Crystal & Space group & Theory & Remark & Result \\
\hline
TiTa3 & P4/mmm & DFT (r2SCAN) & - & minimum Ta–Ta interatomic distance 2.85 Å; minimum titanium–tantalum bond distance d_min 2.85 Å \\
Ti4O7 & P1 & r²SCAN+U & - & n-type DOS effective mass 5.7 m₀; CB effective density of states at 300 K 3.4e+20 per cm³; energy difference from the first conduction band to the next with the same spin 0.04 eV; mh* 27 m₀; density-of-states mass md* for holes 14 m₀; effective density of states for holes at T = 300 K 1.3e+21 per cm³ \\
C6H8FeN4O3 & P-1 & r²SCAN+rVV10 & - & 3d-projected electron count per Fe site in the occupied bands 6.5; iron 3d band centre (filled states only, valence band top at zero) -1.99 eV; 2p-projected electron count per C site in the occupied bands 2.8; carbon 2p band centre (filled states only, valence band top at zero) -5.73 eV; 2p-projected electron count per O site in the occupied bands 4.1; oxygen 2p band centre (filled states only, valence band top at zero) -6.22 eV \\
CaC12 & P6/mmm & r²SCAN+rVV10 & metallic, and in good metals electrons carry most of the heat & Pugh ratio (K/G) 1.48; compressional wave velocity 10.8 km s⁻¹; S-wave velocity VS 6.47 km s⁻¹; Debye velocity 7.16 km s⁻¹; characteristic Debye temperature Θ 1007 K; amorphous limit of the lattice thermal conductivity 3.0 W/(m·K) \\
La2CuGe & P2_1/m & DFT (r2SCAN) & - & mean Bader atomic volume of lanthanum 26.3 Å3; mean Bader atomic volume of copper 22.8 Å3; mean Bader atomic volume of germanium 29.9 Å3 \\
C8H12N2O6 & P21/c & r²SCAN+rVV10 shifted to the HSE06 gap & - & long-wavelength refractive index 1.58; electronic dielectric constant 2.49; index of refraction n for 589 nm light 1.59; Δn (long-wavelength limit) 0.056; birefringence value (Δn) at λ = 589 nm 0.056; Abbe's number 51 \\
Pt2SnSi & Pmmn & DFT (r2SCAN) & - & unscreened Drude ħω_p 6.38 eV; smallest principal value of unscreened ħω_p 5.10 eV; energy of the lowest plasmon mode 17.70 eV; plasmonic figure of merit −ε′/ε″ at 633 nm 0.52; solar absorptivity of the opaque material 34 %; luminous transmittance T_lum for a 10 nm thin film 29 % \\
NaCrSnSe4 & Pm & r²SCAN+rVV10 & - & electron effective mass m* 0.53 m₀ \\